With RPBE ΔSCF on r2SCAN+rVV10 geometries, we obtain for a surface Ti atom (bonded to 5 N, and to Cl of the adsorbate; level with the adsorbate-free surface's top heavy atom; one of 4 alike) beside intact adsorbed SnCl4 on TiN(100) (clean surface) (coverage 0.86 per nm²) (remark: its lab check passed, but had no case like this) a core-level Ti 2p3/2 binding-energy shift (relative to the substrate's own line) of 0.23 eV.
Calculations on a surface Ti atom (bonded to 8 Si, and to Cl and Al of the adsorbate; 0.1 Å above the adsorbate-free surface's top heavy atom) beside reacted AlMeCl2 (inserted into a surface bond) on bare C54-phase TiSi2(001) (coverage 0.64 per nm²) with PBEsol ΔSCF on r2SCAN+rVV10 geometries (remark: its lab check passed, but had no case like this; the thin slab distorts; the surface is metastable, as it has a lower form; other products may be lower) yield a core-level Ti 2p3/2 binding-energy shift (relative to the substrate's own line) of 0.74 eV.